Simulation summary

GaN(0001) with 75% NH₂ and 25% NH₃ on the top-layer Ga sites, surface N atom (bonded to 2 H and Ga; accepting 2 H bonds from N, donating 2 H bonds to N; level with the surface's top heavy atom; one of 9 alike) by HSE06 ΔSCF on r2SCAN+rVV10 geometries (remark: its lab check passed, but had no case like this; the slab has an unscreened polarization field; the slab's own field lowers the top's lines by roughly 0.2 eV against the substrate's) => ΔBE(N 1s) vs. the substrate peak 0.84 eV
amorphous SiO₂ with a surface OH density of 4.1 nm⁻², N atom (in C3H10N, which has no bond to the surface; bonded to 2 H and 2 C; donating 2 H bonds to O) of reacted HNEtMe (turned into C3H10N (with H from the slab, with no bond to the surface)), θ = 0.69 nm⁻² by PBEsol ΔSCF on r2SCAN+rVV10 geometries (remark: not checked against measurements; one small patch, and a learned potential made the glass; the surface is metastable, as it has a lower form; other products may be lower) => core-level N 1s binding-energy shift (relative to N bonded to H and 2 C in gaseous HNEtMe) 2.06 eV
Ru(0001) slab with H adatoms in threefold fcc sites at full monolayer coverage, N atom (in NH2; bonded to 2 H, and to 2 Ru of the surface) of reacted NH (turned into NH2 (with H from the slab, on Ru)), θ = 0.99 nm⁻² by PBEsol ΔSCF on r2SCAN+rVV10 geometries (remark: not checked against measurements; other products may be lower) => work-function-corrected N 1s binding energy shift vs. N with 3 bonded H neighbours in NH₃ vapour (Φ of the adsorbate-free surface added) -2.21 eV
O-terminated TiN(111) (1 ML of O on the sites of the next N layer, with H on one third of the O atoms), N atom (in C6H19N2Si, which has no bond to the surface; bonded to H, 2 C and Si; donating an H bond to O) of reacted SiMe2(NMe2)2 (turned into C6H19N2Si (with H from the slab, with no bond to the surface)), θ = 1.08 nm⁻² by r2SCAN ΔSCF on r2SCAN+rVV10 geometries (remark: not checked against measurements; an idealized termination; other products may be lower; the hole is probably overscreened in this small cell; a charge-transfer final state, so the main line may lie higher) => N 1s core-level shift relative to N bonded to 2 C and Si in gas-phase SiMe2(NMe2)2 after adding the work function of the adsorbate-free surface 1.93 eV, final-state (screening) part of the N 1s shift (relative to N bonded to 2 C and Si in gaseous SiMe2(NMe2)2, after adding the adsorbate-free surface's work function) -1.38 eV
beta-Si₃N₄ in P6₃/m, point defect P_{Si}, charge -1, atom: N with 2 Si at 1.62 Å, 1.8 Å from the defect by PBEsol ΔSCF on r2SCAN geometries (remark: such values missed their lab check) => N 1s XPS chemical shift vs. the equivalent site in the defect-free crystal -2.94 eV, N 1s BE shift referenced to the mean over N sites in the pristine host -3.23 eV
dimerized Si(100) (2×1) with a monolayer of H, one on each dimer atom, N atom (in C6H18N3Sn; bonded to 2 C and Sn; one of 3 alike) of the adsorbed product of the step Si-H* + Sn(NMe2)4 → Si-Sn(NMe2)3* + HNMe2, θ = 0.85 nm⁻² by r2SCAN ΔSCF on r2SCAN+rVV10 geometries (remark: not checked against measurements; the product may have lower forms) => ΔBE(N 1s) relative to N bound to 2 C and Sn in TDMASn vapor -1.32 eV, ΔBE_initial(N 1s) vs. N bonded to 2 C and Sn in Sn(NMe2)4(g) 0.05 eV, final-state (screening) part of the N 1s shift (relative to N bonded to 2 C and Sn in gaseous Sn(NMe2)4) -1.37 eV
hydroxyl-terminated α-Al₂O₃(0001) at a bridging OH coverage of 15.3 nm⁻², N atom (in C4H12NSi; bonded to 2 C and Si; accepting an H bond from O) of the adsorbed product of the step O-H* + SiH2(NEt2)2 → O-SiH2(NEt2)* + HNEt2, θ = 0.73 nm⁻² by HSE06 ΔSCF on r2SCAN+rVV10 geometries (remark: not checked against measurements; the product may have lower forms) => core-level N 1s binding-energy shift (relative to N bonded to 2 C and Si in gaseous SiH2(NEt2)2) -0.73 eV
clean (1̄11)-oriented monoclinic HfO₂ surface, N atom (bonded to 2 H and N, and to Hf of the surface) of intact adsorbed N2H4, θ = 0.76 nm⁻² by PBEsol ΔSCF on r2SCAN+rVV10 geometries (remark: not checked against measurements) => ΔBE(N 1s) vs. N bonded to 2 H and N in N₂H₄(g) 1.03 eV
AlN, B_{Al}-Hᵢ pair, charge +1, atom: N with 1 H at 1.01 Å and 3 Al at 1.88 to 1.90 Å, 1.0 Å from the defect by HSE06 ΔSCF on r2SCAN geometries (remark: such values missed their lab check) => N 1s core-level shift relative to the perfect crystal 1.28 eV
Mo(110) with one threefold-site O atom per two top-layer Mo atoms (2×1 periodicity), N atom (bonded to 2 H, and to 2 Mo of the surface) of intact adsorbed NH2, θ = 0.89 nm⁻² by r2SCAN ΔSCF on r2SCAN+rVV10 geometries (remark: not checked against measurements) => work-function-corrected N 1s binding energy shift vs. N with 3 bonded H neighbours in NH₃ vapour (Φ of the adsorbate-free surface added) -2.41 eV, nitrogen 1s chemical shift (initial-state part, relative to nitrogen bonded to 3 H in NH₃ vapour, after adding the work function of the surface without adsorbates) 1.98 eV, final-state (FS) term of the N 1s CLS (ref. N bound to 3 H in NH₃ gas, adsorbate-free surface WF added) -4.39 eV
4H-SiC, N_{C}-V_{C} pair, 4H polytype, charge -1, on the C site with 4 Si at 1.89 Å and the C site with 4 Si at 1.88 to 1.90 Å, atom: N with 3 Si at 1.79 Å, part of the defect by PBEsol ΔSCF on r2SCAN geometries (remark: such values missed their lab check) => N 1s core-level binding energy shift relative to substitutional N on the C site in charge state +1 -2.04 eV
SiO2 on Si3N4 (model 2), N atom (bonded to 1 N at 1.55 Å and 3 Si at 1.80 to 1.91 Å; 1.5 Å from the defect's centre; 6.3 Å into the amorphous Si3N4 from the interface) at an N dangling bond (backed by two Si) (charge +1; 5.3 Å into the amorphous Si3N4 from the interface) in a stack by HSE06 ΔSCF (remark: atoms' shifts narrowly missed their lab check; one small model of the interface) => EB − ⟨EB⟩ for N 1s (average taken inside the amorphous Si₃N₄ without the defect) 3.07 eV
polar-oriented Al₀.₂₅Ga₀.₇₅N with Si₃N₄ overlayers, N atom (bonded to 2 Si at 1.72 Å and 1 Ga at 1.89 Å; 4.9 Å from the defect's centre; 1.1 Å into the amorphous Si3N4 from the interface at the metal face (0001) of Al0.25Ga0.75N) at interstitial H (charge -1; 4.9 Å into the amorphous Si3N4 from the interface at the metal face (0001) of Al0.25Ga0.75N) in a stack by HSE06 ΔSCF (remark: atoms' shifts narrowly missed their lab check; one small model of the interface) => N 1s chemical shift relative to the same atom in the absence of the defect -0.24 eV
Si₃N₄/GaN(11̄00) stack, N atom (bonded to 1 H at 1.02 Å and 2 Si at 1.69 to 1.71 Å; 5.0 Å into the amorphous Si3N4 from the interface) in a stack by HSE06 ΔSCF (remark: atoms' shifts narrowly missed their lab check; one small model of the interface; includes this model's interface dipole) => core-level shift (CLS) of N 1s from its mean binding energy at interior sites of the GaN 0.07 eV
(2×2)-O_fcc/Ir(111) at θ_O = 0.25, N atom (bonded to 3 C, and to Ir of the surface) of intact adsorbed NMe3, θ = 0.98 nm⁻² by PBEsol ΔSCF on r2SCAN+rVV10 geometries (remark: not checked against measurements) => core-level N 1s binding-energy shift (relative to N bonded to 3 C in gaseous NMe3, after adding the adsorbate-free surface's work function) 0.76 eV